DFT results

DFT (LDA) run on AbA CaC AbA BcB stacking configuration of 4-layer WS2, stacking sequence read from the bottom up, capital letters denote anions (remark: not checked against measurements) finished: valence-band maximum (VBM) vs. vacuum above the slab = -5.394 eV, E_CBM − E_vac (top side) = -4.391 eV